Relaxed structures from a DFT study of the reaction Si3H8* → SiH3SiHSiH3* + H* on Si-terminated tetragonal WSi2(112) precovered with 4.0 N(CH3)2 per nm²

They can include metastable forms and reference structures, such as a clean host or a free molecule. Learned potentials proposed many of the starting structures, and made any amorphous part.

A slab (C10H30N5Si60W24), relaxed in rev-vdW-DF2 with the first 48 atoms held:
129
Lattice="12.8777 0 0 -3.2607 9.6582 0 0 0 30" pbc="T T F"
Si 3.079 3.092 6
Si 9.518 3.092 6
Si -0.154 6.311 6
Si 6.285 6.311 6
Si 3.051 9.531 6
Si 9.49 9.531 6
Si 5.51 2.3 6.67
Si 11.949 2.3 6.67
Si 2.276 5.519 6.67
Si 8.715 5.519 6.67
Si -0.957 8.739 6.67
Si 5.482 8.739 6.67
W 1.479 1.485 7.321
W 7.918 1.485 7.321
W 4.685 4.705 7.321
W 11.124 4.705 7.321
W 1.451 7.924 7.321
W 7.89 7.924 7.321
Si 3.887 0.671 7.973
Si 10.326 0.671 7.973
Si 0.654 3.89 7.973
Si 7.093 3.89 7.973
Si 3.86 7.109 7.973
Si 10.299 7.109 7.973
Si 3.085 3.098 8.643
Si 9.524 3.098 8.643
Si -0.148 6.317 8.643
Si 6.29 6.317 8.643
Si 3.057 9.537 8.643
Si 9.496 9.537 8.643
W 5.493 2.283 9.294
W 11.932 2.283 9.294
W 2.26 5.503 9.294
W 8.699 5.503 9.294
W -0.973 8.722 9.294
W 5.465 8.722 9.294
Si 1.462 1.468 9.946
Si 7.901 1.468 9.946
Si 4.668 4.688 9.946
Si 11.107 4.688 9.946
Si 1.435 7.907 9.946
Si 7.874 7.907 9.946
Si 3.893 0.676 10.616
Si 10.332 0.676 10.616
Si 0.66 3.896 10.616
Si 7.099 3.896 10.616
Si 3.866 7.115 10.616
Si 10.304 7.115 10.616
W 3.074 3.098 11.253
W 9.522 3.096 11.262
W -0.145 6.308 11.268
W 6.288 6.32 11.268
W 3.054 9.534 11.251
W 9.494 9.541 11.257
Si 5.513 2.305 11.878
Si 11.947 2.305 11.868
Si 2.281 5.517 11.885
Si 8.718 5.513 11.89
Si -0.948 8.731 11.888
Si 5.48 8.737 11.881
Si 1.463 1.477 12.737
Si 7.882 1.461 12.79
Si 4.639 4.674 12.804
Si 11.087 4.701 12.779
Si 1.417 7.905 12.795
Si 7.86 7.911 12.768
W 3.913 0.7 13.143
W 7.098 3.906 13.146
W 10.314 7.132 13.135
W 10.352 0.695 13.165
W 0.681 3.915 13.174
W 3.882 7.137 13.162
Si 9.452 9.503 13.843
Si 3.034 3.063 13.863
Si 9.428 3.105 13.878
Si -0.215 6.317 13.883
Si 6.216 6.282 13.872
Si 2.979 9.512 13.851
Si 11.877 2.438 14.322
Si 5.496 2.431 14.511
Si 2.256 5.673 14.517
Si 8.57 5.817 14.512
Si 5.4 8.945 14.513
Si -1.066 9.01 14.505
N 5.509 2.357 16.245
H 10.654 5.042 16.167
H 10.527 0.318 16.333
N 2.309 5.45 16.25
N 8.688 5.792 16.258
H 4.348 5.978 16.332
H 0.897 8.234 16.337
N -1.09 8.938 16.257
N 5.377 9.055 16.252
H 3.752 1.199 16.418
H 7.24 3.541 16.381
H 0.335 4.741 16.467
H 3.475 8.177 16.502
H 0.242 0.063 16.593
H 6.797 6.642 16.633
C 9.843 5.19 16.898
C 3.611 5.396 16.904
C -0.039 8.175 16.912
C 9.674 0.1 16.99
C 4.543 1.631 17.046
C 6.562 2.968 17.031
H 1.585 3.592 17.007
H 3.98 4.355 16.965
C 1.312 4.669 16.963
H -0.304 7.101 17.007
H 10.027 7.998 17.033
C -2.33 8.975 17.017
C 4.25 8.69 17.09
C 7.676 6.268 17.18
H 9.597 4.203 17.343
H 9.299 1.061 17.398
H 5.027 0.809 17.607
H 7.156 2.205 17.572
H 3.799 9.588 17.553
H 10.232 5.836 17.709
H 4.068 2.301 17.791
H 6.134 3.651 17.791
H 8.067 7.103 17.795
H 6.768 9.147 17.841
H 7.346 5.474 17.875
H 3.548 5.804 17.929
H 4.568 8.018 17.909
H 0.15 8.569 17.927
H 1.212 5.039 18
H -2.116 9.274 18.059
